First-principles data

| Formula | Symmetry | Case | Theory | Formation energy [eV] |
|---|---|---|---|---|
| CoSi4 | P3_121 | neutral V_Co center, 30-atom cell, Si-rich | optPBE-vdW | 2.67 |